Computed values

AlIn3NP3 (#8), +3.6% shear strain between [100] and [010] / PBE0 / computed smallest direct gap: 1.095 eV / energy relative to the unstrained cell: 2.883 meV/atom / shear stress: 1.213 GPa
ordered Ta0.4Nb0.6 (#69) / PBEsol / density of states within about 0.2 eV of the Fermi level: 1.452 states/eV per atom / shear modulus (Hill average): 45.26 GPa / Young's modulus (Hill average): 125.9 GPa / Poisson's ratio (Hill average): 0.391 / longitudinal speed of sound in a polycrystal: 4.567 km/s / transverse speed of sound in a polycrystal: 1.935 km/s
MnAl (P4/mmm) / HSEsol / computed band gap: 0.00 eV
Ru-Au-Zn compound RuAuZn2 (#225), on the lattice of RuCuZn2 / PBEsol / phonon-limited resistivity at 300 K: 3.6 μΩ cm
B2 VRu (Pm-3m), +3% biaxial strain in the (110) plane / HSE06 / density of states within about 0.2 eV of the Fermi level: 1.085 states/eV per atom / mean Fermi velocity: 4.258 10⁵ m/s / energy relative to the unstrained cell: 17.50 meV/atom / mean in-plane stress, positive in tension: 8.461 GPa
Ta-Pt-Zn compound TaPt3Zn2 (#123) / r²SCAN / density: 16.74 g/cm³ / mean distance to the nearest neighbour: 2.696 Å / lattice constant a: 2.847 Å / lattice constant c: 10.98 Å / mean distance from the Ta site to its 12 nearest neighbours: 2.818 Å
InGa2Al3P6 (Pmm2) / PET-OMAD-S (machine-learned potential) / elastic Debye temperature: 410.7 K
Ge3Si6C (#8) / HSE06 / computed smallest direct gap: 0.955 eV / hole mass (harmonic mean over directions): 0.207 m_e